Calculated properties

Q: What does r2SCAN give for an F-decorated As vacancy near the Al2O3 interface on the Ga-terminated GaAs(001) surface (1.7 Å into the GaAs from interface 1, its upper cation-terminated (001) face against Al2O3) (remark: one site in one model; the defect moves or rebonds away from this site; includes a wider rearrangement of the stack; a lower state of another sort isn't counted; its depth differs with its charge; not checked against measurements)?
A: The fluorine binding energy relative to the interstitial 8.4 Å inside GaAs, with the Fermi level at the valence band maximum of GaAs (positive if bound) is 2.14 eV and the binding energy (positive if bound) relative to interstitial F 8.4 Å into the GaAs, Fermi level at mid-gap of GaAs is 2.14 eV.